{"formula": "trigonal InCdBiBr6", "sg": "P312, trigonal", "xc": "r2SCAN+SOC", "orientationally averaged effective hole mass (harmonic average) [m₀]": 0.670}
{"formula": "hexagonal SrMg5", "sg": "P6/mmm, hexagonal", "xc": "MACE-MPA-0 (machine-learned potential)", "C44 [GPa]": 0.94, "Poisson's ratio νH in the Hill approximation": 0.397}